According to DFT-HSE06, Ga4Se3S [P63mc] has a calculated least direct gap of 1.99 eV and a calculated band gap with spin-orbit coupling of 1.95 eV. According to DFT-HSE06, Ba3Nb2VO9 [P-3m1] has a calculated least direct gap of 0.66 eV. According to DFT-HSE06, Al2BiTe4 [P-4n2] has a calculated least direct gap of 1.38 eV and a calculated band gap with spin-orbit coupling of 0.90 eV. At the DFT-HSE06 level, Mo2Ga3S7 [P-6] shows a calculated least direct gap of 2.23 eV and a calculated band gap with spin-orbit coupling of 2.03 eV. According to DFT-HSE06, Na23Sb7S32 [C2] has a calculated least direct gap of 2.84 eV. At the DFT-HSE06 level, Cs3KSO4Te [Pmn2_1] shows a calculated least direct gap of 3.28 eV, a density of 3.73 g/cm³ and an energy above competing phases of 22 meV/atom. At the DFT-HSE06 level, Zn3PdO4 [P42/mmc] shows a calculated least direct gap of 2.44 eV and a calculated band gap with spin-orbit coupling of 1.79 eV. According to DFT-HSE06, ZnAg2SiTe4 [I-4] has a calculated least direct gap of 1.56 eV, a calculated band gap with spin-orbit coupling of 1.34 eV, a density of 5.65 g/cm³ and an energy above competing phases of -17 meV/atom.